cubic O3Sc2, substitutional aluminum impurity at the scandium site adjacent to a substitutional fluorine impurity at the oxygen site, ground-state structure at each charge state q
functional: HSE06
remark: not checked against measurements
acceptor ionization energy (−/0): 5.40 eV
rate of change with pressure of E_T − E_V for the (0/-1) level: 18 meV/GPa
shift per unit pressure of the (0/-1) trap depth measured from the conduction band edge, E_C − E_T: -10 meV/GPa

Si–O scission in Si(OH)3-OH(aq) by F⁻(aq), associative pathway, 2 additional explicit waters, etchant concentration 1 mol/L
functional: LC-ωPBE-D3(BJ)/SMD//B3LYP-D4
remark: this method missed its lab check
Gibbs energy of activation at 25 °C taken as the largest increase from the reactants or any preceding minimum: 71.7 kJ mol⁻¹
log₁₀(k_TST/s⁻¹) per bond (25 °C, [etchant] = 1 M): 0.2

alpha-Al2O3, substitutional germanium impurity at the aluminum site adjacent to the oxygen self-interstitial, charge 0, spin 1/2, about C1 symmetry, nucleus: Al with 6 O at 1.82 to 2.13 Å, 1.85 Å from the atom with the most spin
functional: HSE06
remark: this charge is never the stable one
aluminum-27 nuclear quadrupole coupling eQV_zz/h: -9.03 MHz
electric field gradient asymmetry parameter: 0.88
Voronoi spin population of the atom: -0.005 electrons
site-projected net spin of s character (PAW sphere): -0.002 electrons
N_p↑ − N_p↓ in the atom's PAW sphere: -0.003 electrons
d-orbital spin population in the atom's PAW sphere: -0.001 electrons

Si2N2O (space group Cmc21), vanadium (V, which isn't a vacancy) on Si's site, charge 0, spin 1/2, about C1 symmetry, nucleus: Si with 1 O at 1.62 Å and 3 N at 1.71 to 1.73 Å, 3.07 Å from the atom with the most spin
functional: HSE06
Voronoi spin population of the atom: 0.003 electrons
site-projected net spin of s character (PAW sphere): 0.001 electrons
N_p↑ − N_p↓ in the atom's PAW sphere: 0.001 electrons
d-orbital spin population in the atom's PAW sphere: 0.001 electrons